First-principles data

Ce1 Ni5 Sn1 [P63/mmc, No. 194] was studied in r2SCAN meta-GGA, where its resistivity times mean free path along worst axis equals 30.0 ×10⁻¹⁶ Ω m².
Ni10 Si2 Tm1 [P4/nmm, No. 129] was studied in r2SCAN meta-GGA, where its resistivity times mean free path along worst axis equals 16.4 ×10⁻¹⁶ Ω m² and its spin polarisation of current equals 24 %.
Ag2 Au1 Ba2 [Amm2, No. 38] was studied in r2SCAN meta-GGA, where its resistivity times mean free path along worst axis equals 33.2 ×10⁻¹⁶ Ω m².
Within r2SCAN meta-GGA, Cu4 Ni1 Y5 [P4/mmm, No. 123] is found to have a resistivity times mean free path along worst axis of 18.4 ×10⁻¹⁶ Ω m².
Within r2SCAN meta-GGA, Np1 O8 Pb2 Tl1 [Cmmm, No. 65] is found to have a resistivity times mean free path along worst axis of 81.4 ×10⁻¹⁶ Ω m² and a spin polarisation of current of 10 %.
Ga2 Pd2 Sc1 Zn1 [P-3m1, No. 164] was studied in r2SCAN meta-GGA, where its resistivity times mean free path along worst axis equals 12.0 ×10⁻¹⁶ Ω m².
TiSe (titanium monoselenide) [Pnma, No. 62] was studied in r2SCAN meta-GGA, where its resistivity times mean free path along worst axis equals 81.4 ×10⁻¹⁶ Ω m².
Within r2SCAN meta-GGA, Fe1 Mn1 Pt2 [Cmmm, No. 65] is found to have a resistivity times mean free path along worst axis of 24.6 ×10⁻¹⁶ Ω m².
Y3Ga3AlGe2 [P-62m] was studied in r2SCAN meta-GGA, where its resistivity times mean free path along worst axis equals 37.1 ×10⁻¹⁶ Ω m².
Au1 Si3 Sr1 [I4mm, No. 107] was studied in r2SCAN meta-GGA, where its resistivity times mean free path along worst axis equals 52.6 ×10⁻¹⁶ Ω m².
Sr3Ti2TaO9 [P-3m1] was studied in r²SCAN+U, where its resistivity times mean free path along worst axis equals 433 ×10⁻¹⁶ Ω m².
Within r2SCAN meta-GGA, MnRhIr6 [P4/mmm] is found to have a resistivity times mean free path along worst axis of 13.4 ×10⁻¹⁶ Ω m².
Within r2SCAN meta-GGA, WMo2 [Cmcm] is found to have a resistivity times mean free path along worst axis of 7.80 ×10⁻¹⁶ Ω m².
Within r²SCAN+U, Ba1 La3 Mn4 O12 [Pmm2, No. 25] is found to have a resistivity times mean free path along worst axis of 37.4 ×10⁻¹⁶ Ω m² and a spin polarisation of current of 100 %.
Within r2SCAN meta-GGA, Al2 Ga1 Pd4 Y1 [R-3m, No. 166] is found to have a resistivity times mean free path along worst axis of 20.0 ×10⁻¹⁶ Ω m².
Co1 Ru1 Sc1 Ti1 [P4mm, No. 99] was studied in r2SCAN meta-GGA, where its resistivity times mean free path along worst axis equals 32.3 ×10⁻¹⁶ Ω m².